{"formula": "gaseous CoMe", "case": "name: methylcobalt", "xc": "CCSD(T)//ωB97X-D3(BJ)", "remark": "not checked against measurements; a ground state's spin is unsure; spin-contaminated", "VDE of the anion [eV]": 0.77}
{"formula": "P21/c monoclinic phase of ZrO2 with Ba dopants at 3.12% of cation sites and charge-neutralizing O vacancies at 1.56% of sites", "case": "unstressed, disorder represented by a single Zr31BaO63 quasirandom cell", "xc": "HSE", "remark": "not checked against measurements", "mean optical dielectric constant": 4.49}
{"formula": "3C-SiC", "sg": "#216", "case": "substitutional phosphorus on the silicon site (PSi), q = +1, without phonon-carrier scattering", "xc": "HSE06 (partly with r²SCAN force constants) + T-matrix and Boltzmann transport", "remark": "the same calculation in r2SCAN missed its lab check on dopants that give free carriers; the defect's scattering is probably a little low", "lattice contribution to the thermal conductivity at 300 K with 1 × 10¹⁷ defects per cm³ [W/mK]": 541, "lattice thermal conductivity κL (300 K, 1e18 defects/cm³) [W/mK]": 541, "phonon contribution to the thermal conductivity at 300 K with 1 × 10¹⁹ defects per cm³ [W/mK]": 538, "lattice thermal conductivity at 300 K for a defect concentration of 1 × 10²⁰ cm⁻³ [W/mK]": 513, "lattice thermal conductivity (LTC) with 1 × 10^21 defects/cm^3 at T = 300 K [W/mK]": 393}
{"formula": "bare ruthenium(0001)", "case": "bis(ethylcyclopentadienyl)ruthenium adsorbed on a full inhibitor layer of 3-hexyne (bound by hexyne → C6H9* + ½ H2; 3.2 per nm²), less one molecule per cell,, lateral cell area: 1.57 nm²", "xc": "transition-state theory on optB88-vdW//r²SCAN+rVV10", "remark": "not checked against measurements; with estimated vibrations", "molecular desorption activation energy from the local Arrhenius slope at 250 °C [eV]": 0.82, "lg(k_des/s⁻¹), molecular desorption, T = 150 °C": 8.5, "lg(k_des/s⁻¹), molecular desorption, T = 250 °C": 10.3, "lg(k_des/s⁻¹), molecular desorption, T = 350 °C": 11.6}
{"formula": "a-In–Ga–Zn–O with cation ratio In:Ga:Zn = 2:1:1", "case": "O atom (bonded to 1 In, 1 Ga and 1 Zn at 1.83 to 2.12 Å), melt-quench model no. 5, without defects", "xc": "r²SCAN with semicore states", "remark": "such values missed their lab check; a learned potential made the glass", "¹⁷O quadrupole coupling C_Q (eQV_zz/h) [MHz]": 4.18}
{"formula": "α-Al2O3", "sg": "#167", "case": "substitutional carbon on the aluminum site (CAl), most stable geometry for each charge state", "xc": "HSE", "remark": "the supercell may bias an open shell's anisotropy; a charge isn't stable at this strain; not checked against measurements", "formation enthalpy change of the defect in charge state 0 with +2% equibiaxial strain in the (001) plane [meV]": 264}
{"formula": "Si–O bond cleavage by HCl in the low-k organosilicate cluster model Si(CH3)3-OSiH3 in aqueous solution", "case": "3 extra explicit H2O, [preassociated etchant] = 1 M, direct route, no adduct", "xc": "ωB97M-V/SMD//B3LYP-D4", "remark": "this method missed its lab check", "Gibbs free energy barrier at 25 °C (largest rise from the reactants or any preceding minimum) [kJ mol⁻¹]": 87.2, "log10 of the per-bond transition state theory rate in s⁻¹ at 25 °C with 1 M preformed etchant complex": -2.5}
{"formula": "gaseous IrHCl", "case": "name: chlorohydridoiridium", "xc": "binary-encounter-Bethe (BEB) theory on Hartree-Fock orbitals with an ωB97M-V threshold", "remark": "not checked against measurements; Hartree-Fock's electronic state may differ from DFT's", "peak total electron-impact ionisation cross-section [Å²]": 9.84, "energy of the electron-impact ionisation cross-section maximum [eV]": 71}
{"formula": "monoclinic HfO2", "sg": "#14", "case": "boron at an interstitial site (B_i), spin-polarized, total moment 0 μB at charge state +3 and 1 μB at charge state +2, not the lowest-energy structure but a metastable one at charge state +3", "xc": "HSE", "remark": "one charge is never the lowest (negative U); from an extrapolated curve; such values missed their lab check", "Franck–Condon shift dFC in charge state +2, from the geometry of charge state +3 [eV]": 1.59, "dimensionless Huang–Rhys coupling constant S for the defect relaxing in charge state +2 from its charge +3 geometry": 34}
{"formula": "Si(100)-(2×1) with one OH and one H on each dimer (OH all on the same side of the row) and adsorbed CO2", "case": "undissociated, 0.85 molecules/nm²", "xc": "r²SCAN+rVV10", "remark": "not checked against measurements; at best metastable, as a reacted form is lower in r2SCAN+rVV10", "adsorption energy E_ads (negative = exothermic) [eV]": -0.31}
{"formula": "the gas-phase ion-pair formation e⁻ + GaMe2(SH) → GaMe(SH)⁺ + CH3⁻ + e⁻", "xc": "ωB97M-V//ωB97X-D3(BJ)", "remark": "not checked against measurements", "thermodynamic threshold energy at 0 K [eV]": 9.72}
{"formula": "reaction Sb(SH)2⁺(g) → Sb(SH)(g) + SH⁺(g)", "xc": "ωB97M-V//ωB97X-D3(BJ)", "remark": "not checked against measurements", "D(0 K) [eV]": 5.50}